Calculated properties

With DD-PBE0 on HSE06 geometries, we obtain for a Mn-on-Ga substitution in ZnGaInO$_4$ in #10 (Ga and Zn ordered in rows, charge 0, spin 2, about Cs symmetry, nucleus: Zn with 4 O at 1.97 to 2.03 Å, 3.13 Å from the atom with the most spin, mean of 2 alike) (remark: the isotropic part lacks core polarization) an isotropic hyperfine coupling constant of ⁶⁷Zn of 1.91 MHz and a ⁶⁷Zn dipolar hyperfine coupling T (A∥ = a$_{iso}$ + 2T) of 0.18 MHz.
Calculations on a C atom (bonded to O and Co, and to Rh of the surface; one of 2 alike) of intact adsorbed CoCp(CO)2 on bare Rh(111) (coverage 1.01 per nm²) with r2SCAN on r2SCAN+rVV10 geometries (remark: at best metastable, as a reacted form is lower) yield a Bader charge on C in the ground state of 0.85 e, a final-state Bader charge of C, including the core-hole charge of 0.14 e and a number of electrons gained by the adsorbate on core-hole formation from Bader analysis, which overestimates the charge transfer of 1.05.